DFT results

r²SCAN run on SnIn2Ir in Cmcm finished: mean Bader effective charge Q_B of Ir = -1.28 e, mean Bader effective charge Q_B of In = 0.37 e, mean Bader effective charge Q_B of Sn = 0.54 e
r²SCAN+rVV10 run on C5H4N4S in Ibam finished: mean Bader effective charge Q_B of C = 0.58 e, mean Bader effective charge Q_B of H = 0.34 e, mean Bader effective charge Q_B of N = -1.08 e, mean Bader effective charge Q_B of S = 0.06 e
r²SCAN+rVV10 run on PaRbPo3 in P63/mmc finished: mean Bader effective charge Q_B of Rb = 0.83 e, mean Bader effective charge Q_B of Pa = 1.71 e, mean Bader effective charge Q_B of Po = -0.85 e
r²SCAN run on UTlTeO6 in Imma finished: mean Bader effective charge Q_B of Tl = 0.86 e, mean Bader effective charge Q_B of U = 2.89 e, mean Bader effective charge Q_B of Te = 3.50 e, mean Bader effective charge Q_B of O = -1.21 e
r²SCAN run on CuMg4Ba in Pmma finished: mean Bader effective charge Q_B of Ba = 1.01 e, mean Bader effective charge Q_B of Mg = 0.67 e, mean Bader effective charge Q_B of Cu = -3.70 e
r²SCAN run on IrMnCr2N in Pmm2 finished: mean Bader effective charge Q_B of Cr = 1.09 e, mean Bader effective charge Q_B of Mn = 0.98 e, mean Bader effective charge Q_B of Ir = -1.52 e, mean Bader effective charge Q_B of N = -1.64 e
r²SCAN run on Ga4Pd2Sr in Pnma finished: mean Bader effective charge Q_B of Sr = 1.39 e, mean Bader effective charge Q_B of Pd = -0.97 e, mean Bader effective charge Q_B of Ga = 0.14 e
r²SCAN run on potassium hydroxide (KOH) in Cmc21 finished: mean Bader effective charge Q_B of K = 0.84 e, mean Bader effective charge Q_B of O = -1.37 e, mean Bader effective charge Q_B of H = 0.53 e
r²SCAN run on Ga4AuPd3Ca2 in P-4m2 finished: mean Bader effective charge Q_B of Ca = 1.45 e, mean Bader effective charge Q_B of Pd = -0.97 e, mean Bader effective charge Q_B of Au = -0.96 e, mean Bader effective charge Q_B of Ga = 0.24 e
r²SCAN run on Ga4Pd3IrSr2 in P-4m2 finished: mean Bader effective charge Q_B of Sr = 1.41 e, mean Bader effective charge Q_B of Ir = -1.11 e, mean Bader effective charge Q_B of Pd = -0.91 e, mean Bader effective charge Q_B of Ga = 0.25 e
r²SCAN run on Fr2K4Zn2O5 in C2/m finished: mean Bader effective charge Q_B of Fr = 0.79 e, mean Bader effective charge Q_B of K = 0.80 e, mean Bader effective charge Q_B of Zn = 1.06 e, mean Bader effective charge Q_B of O = -1.38 e
r²SCAN+rVV10 run on wurtzite gallium antimonide in P63mc finished: mean Bader effective charge Q_B of Ga = 0.38 e, mean Bader effective charge Q_B of Sb = -0.38 e
r²SCAN run on SnPd4Sc in C2/m finished: mean Bader effective charge Q_B of Sc = 1.64 e, mean Bader effective charge Q_B of Pd = -0.53 e, mean Bader effective charge Q_B of Sn = 0.49 e
r²SCAN+U run on CsMo4O28P7 in P-1 finished: mean Bader effective charge Q_B of Cs = 0.94 e, mean Bader effective charge Q_B of Mo = 2.71 e, mean Bader effective charge Q_B of P = 3.90 e, mean Bader effective charge Q_B of O = -1.40 e
r²SCAN+U run on low-temperature clinopyroxene CrLiSi2O6 finished: mean Bader effective charge Q_B of Li = 0.91 e, mean Bader effective charge Q_B of Cr = 1.94 e, mean Bader effective charge Q_B of Si = 3.34 e, mean Bader effective charge Q_B of O = -1.59 e
r²SCAN run on NiPrGe3 in Cmmm finished: mean Bader effective charge Q_B of Pr = 1.49 e, mean Bader effective charge Q_B of Ni = -0.45 e, mean Bader effective charge Q_B of Ge = -0.35 e
r²SCAN run on CrSiSe2F in P4/mmm finished: mean Bader effective charge Q_B of Cr = 1.03 e, mean Bader effective charge Q_B of Si = 1.87 e, mean Bader effective charge Q_B of Se = -0.97 e, mean Bader effective charge Q_B of F = -0.96 e
r²SCAN run on Ag3Au2Zn3 in Pmmm finished: mean Bader effective charge Q_B of Ag = -0.04 e, mean Bader effective charge Q_B of Au = -0.63 e, mean Bader effective charge Q_B of Zn = 0.46 e
r²SCAN run on La3CuAg3 in Imm2 finished: mean Bader effective charge Q_B of La = 1.27 e, mean Bader effective charge Q_B of Cu = -0.68 e, mean Bader effective charge Q_B of Ag = -1.04 e
r²SCAN run on Pd2Pt5Si3 in Cmc21 finished: mean Bader effective charge Q_B of Pd = -0.06 e, mean Bader effective charge Q_B of Pt = -0.88 e, mean Bader effective charge Q_B of Si = 1.50 e
r²SCAN+rVV10 run on Fr2AgSbCl6 in Fm-3m finished: mean Bader effective charge Q_B of Fr = 0.89 e, mean Bader effective charge Q_B of Ag = 0.65 e, mean Bader effective charge Q_B of Sb = 1.66 e, mean Bader effective charge Q_B of Cl = -0.68 e
r²SCAN run on Pt3ScSr2Ge4 in P-4m2 finished: mean Bader effective charge Q_B of Sr = 1.41 e, mean Bader effective charge Q_B of Sc = 1.54 e, mean Bader effective charge Q_B of Pt = -1.24 e, mean Bader effective charge Q_B of Ge = -0.16 e
r²SCAN+rVV10 run on MoO2Br2 in Pmm2 finished: mean Bader effective charge Q_B of Mo = 2.54 e, mean Bader effective charge Q_B of O = -0.94 e, mean Bader effective charge Q_B of Br = -0.33 e
r²SCAN+rVV10 run on La3SiTe2 in Fddd finished: mean Bader effective charge Q_B of La = 1.55 e, mean Bader effective charge Q_B of Si = -1.96 e, mean Bader effective charge Q_B of Te = -1.35 e
r²SCAN+U run on UK2RbCl6 in R3 finished: mean Bader effective charge Q_B of Rb = 0.88 e, mean Bader effective charge Q_B of K = 0.87 e, mean Bader effective charge Q_B of U = 2.14 e, mean Bader effective charge Q_B of Cl = -0.79 e
r²SCAN run on Al5FeLa in P4/mmm finished: mean Bader effective charge Q_B of La = 0.94 e, mean Bader effective charge Q_B of Fe = -2.79 e, mean Bader effective charge Q_B of Al = 0.37 e
r²SCAN run on LaYSc2 in Amm2 finished: mean Bader effective charge Q_B of La = 0.08 e, mean Bader effective charge Q_B of Sc = -0.24 e
r²SCAN run on In3Pt2IrMg3 in P-62m finished: mean Bader effective charge Q_B of Mg = 1.60 e, mean Bader effective charge Q_B of Ir = -1.73 e, mean Bader effective charge Q_B of Pt = -1.91 e, mean Bader effective charge Q_B of In = 0.25 e
r²SCAN+rVV10 run on Na2RbGe2Br7 in Imm2 finished: mean Bader effective charge Q_B of Rb = 0.89 e, mean Bader effective charge Q_B of Na = 0.87 e, mean Bader effective charge Q_B of Ge = 0.99 e, mean Bader effective charge Q_B of Br = -0.66 e
r²SCAN run on CrWZr in Imma finished: mean Bader effective charge Q_B of Zr = 1.40 e, mean Bader effective charge Q_B of W = -1.22 e, mean Bader effective charge Q_B of Cr = -0.18 e
r²SCAN run on CaSr5O6 in C2/m finished: mean Bader effective charge Q_B of Sr = 1.53 e, mean Bader effective charge Q_B of Ca = 1.55 e, mean Bader effective charge Q_B of O = -1.53 e
r²SCAN+U+rVV10 run on titanium trichloride (TiCl3) in C2/m finished: mean Bader effective charge Q_B of Ti = 1.92 e, mean Bader effective charge Q_B of Cl = -0.64 e